Calculated properties

MS2 predicts that ZB InP has a compressional wave velocity vp of 4.86 km s⁻¹, a shear-wave speed of 2.63 km s⁻¹ and a T_Debye of 293 K. Measurements on it find a longitudinal speed of sound of 5.16 km/s, a transverse speed of sound of 3.1 km/s and a Debye temperature of 420 K (cubic, 300 K).